Calculated properties

| Formula | Symmetry | Functional | Remark | Result |
|---|---|---|---|---|
| LuAg2GaS4 | I-4 | DFT-PBEsol | - | bulk modulus 66 GPa |
| CuPd₂Hf | P4/mmm, #123 | DFT-PBEsol | without LO-TO splitting | highest zone-center phonon 198 cm-1 |